hexagonal La2O3(0001) surface with a hydroxyl density of 10.0 OH/nm², reaction O-H* + Ru(tmm)(CO)3 → O-Ru(CO)3(tmm·H)* (Ru(tmm)(CO)3 = tricarbonyl(trimethylenemethane)ruthenium), in-plane cell area 1.20 nm²
functional: r²SCAN+rVV10
remark: the slab has a lower form; the surface has many forms, and lower ones may exist
H–C bond length of the newly formed bond in the product: 1.09 Å
Ru–O bond length of the newly formed bond in the product: 2.04 Å

amorphous Ta2O5 (4.7 OH·nm⁻²) following chemisorption of Ru(chd)(CO)3 as Ru(chd)(CO)2* + CO, reaction Ru(chd)(CO)2* + H2 → RuH(CO)2(chd·H)* (and then RuC8H10O2 leaves to the gas), in-plane cell area 1.27 nm²
functional: r²SCAN+rVV10
remark: one patch of a glass that a learned potential made; the precursor's own reaction is doubtful; the slab has a lower form
H–C bond length of the newly formed bond in the product: 1.17 Å
Ru–H bond length of the newly formed bond in the product: 1.66 Å